Simulation summary

r2SCAN+D3(BJ) run on In₇GaSe₇S (space group Pm), neutral missing Se atom (V_Se) (site 2 of 7), 32-atom supercell, referenced to the pure elements finished: E_form = 2.68 eV
r2SCAN+SOC run on ZrTiMoIr (space group F4̄3m), neutral interstitial H atom (Hᵢ), 32-atom supercell, referenced to the pure elements finished: E_form = -0.11 eV
DFT (LDA) run on In₆P₅As (space group C2), neutral antisite As on the P sublattice (As_P) (site 3 of 3), 36-atom supercell, referenced to the pure elements finished: E_form = 0.04 eV
MS0 run on Zr₃N (space group R3̄c), neutral missing Zr atom (V_Zr), N-rich environment, 32 atoms per supercell (remark: doubtful: it includes the strain energy of another functional's geometry) finished: E_form = 2.29 eV